DFT results

V2O2F3 (space group Cc, No. 9)
functional: r2SCAN+U
distance to the next valence band of its spin: 0.00 eV

SrRuVO6 (space group P3)
functional: r2SCAN
net moment: 0.0 μB per atom

SrMg14FeO16 (space group Pmmm)
functional: r2SCAN+U
mean electron mass: 0.37 electron masses

Sr3Au2As4 (space group C2/m, No. 12)
functional: r2SCAN+rVV10
colour CIELAB (L*): 71
colour CIELAB (a*): 3
colour CIELAB (b*): 0.00
colour CIELAB (C*): 3

Ca2InAl (space group P4/mmm, No. 123)
functional: r2SCAN
reflectance (450 nm): 62 %
reflectance (550 nm): 52 %
reflectance (633 nm): 62 %
reflectance (650 nm): 62 %

Ti5Mn4Ru (space group P4/mmm, No. 123)
functional: r2SCAN
electrons per atom (filled shells, Ti 3d): 2.9
band centre from the Fermi level (filled shells, Ti 3d): -1.86 eV
electrons per atom (filled shells, Mn 3d): 5.9
band centre from the Fermi level (filled shells, Mn 3d): -1.91 eV
electrons per atom (filled shells, Ru 4d): 7.4
band centre from the Fermi level (filled shells, Ru 4d): -2.80 eV

Fr2TlScCl6 (space group Fm-3m, No. 225)
functional: HSE06
theoretical least direct gap: 4.56 eV
theoretical band gap with spin-orbit coupling: 4.44 eV
theoretical least direct gap with spin-orbit coupling: 4.44 eV

Fe3Si (space group I4/mmm, No. 139)
functional: r2SCAN
interband ε2 (3 eV): 12
interband ε2 (5 eV): 7.3

LaCm(PO4)2 (space group I-4m2)
functional: r2SCAN
volume: 13 Å³ per atom

La2Si2O7 (space group P21/c, No. 14)
functional: r2SCAN
mean electron mass: 0.73 electron masses

FeAt3O9 (space group P63)
functional: r2SCAN
electrons per atom (filled shells, Fe 3d): 5.7
band centre from the valence band top (filled shells, Fe 3d): -4.25 eV
electrons per atom (filled shells, At 6p): 2.0
band centre from the valence band top (filled shells, At 6p): -5.62 eV
electrons per atom (filled shells, O 2p): 4.9
band centre from the valence band top (filled shells, O 2p): -2.94 eV

Pd8Al2Te (space group C2/m, No. 12)
functional: r2SCAN
states at the Fermi level: 0.42 per eV per atom

Ta5FeRu4 (space group P4/mmm, No. 123)
functional: r2SCAN
interband ε2 (3 eV): 25
interband ε2 (5 eV): 15

TlSrF5 (space group C2/c)
functional: r2SCAN
theoretical least direct gap: 3.56 eV
theoretical band gap with spin-orbit coupling: 3.57 eV

Zr4Ti2Ga3N3 (space group C2/c, No. 15)
functional: r2SCAN
electrons per atom (filled shells, Ga 4p): 2.3
band centre from the Fermi level (filled shells, Ga 4p): -2.74 eV
electrons per atom (filled shells, N 2p): 4.1
band centre from the Fermi level (filled shells, N 2p): -5.42 eV

PbFCl-type NdSF
functional: r2SCAN
electron density of states mass: 0.44 m_e
effective density of conduction states at 300 K: 7.4e+18 per cm³
distance to the next conduction band: 1.65 eV
hole mass: 0.66 m_e
hole density of states mass: 1.9 m_e
effective density of valence states at 300 K: 6.8e+19 per cm³